Calculated properties

compound; symmetry; case; theory; calculated E_g^dir [eV]
C20H10N2; P-1; external pressure of 3 GPa; r2SCAN+D3(BJ); 0.776
C7H10N2O2; P-1; -; DD-r2SCANH; 8.233
Ge2AlTaO6; R-3; -; HSE; 3.574
Ce2HfO6; P-3m1; under uniaxial strain of -3% in the [0001] direction, other dimensions fixed; GGA-PBEsol; 1.859